First-principles data

crystal  symmetry  case  method  result
Cu2HgSiS4  I-42m, No. 121  pressurized to 6 GPa  DFT-r2SCAN  average electron effective mass 0.21 mₑ
TaNbCo4  P-3m1  -  PET-OMat-S (machine-learned potential)  B0 207 GPa